Calculated properties

At the MACE-MPA-0 (machine-learned potential) level, Ag$_3$CrSe$_4$ (P$\bar{4}$3m) shows a longitudinal speed of sound in a polycrystal of 2.371 km/s, a transverse speed of sound in a polycrystal of 1.057 km/s and an elastic Debye temperature of 111.6 K. According to PET-OMAD-S (machine-learned potential), CsNa2Cl3 (P-3m1) has a bulk modulus of 21 GPa.